Computed values

At the vdW-DF-C09 level, orthorhombic SnGe in Imm2 (-0.5% biaxial strain in the (001) plane) shows an average DOS within approximately ±0.2 eV of the Fermi level of 0.053 states/eV per atom.

According to DFT-PBEsol, cubic CaMoO3 (on the lattice of SrMoO3) has an average DOS within approximately ±0.2 eV of the Fermi level of 0.359 states/eV per atom.

At the PW91 level, hexagonal InAlAs2 in P-6m2 (remark: doubtful) shows an average DOS within approximately ±0.2 eV of the Fermi level of 0.440 states/eV per atom.

At the vdW-DF-cx level, rhombohedral Nb5C2N3 in R-3m (at 8 GPa) shows an average DOS within approximately ±0.2 eV of the Fermi level of 0.424 states/eV per atom.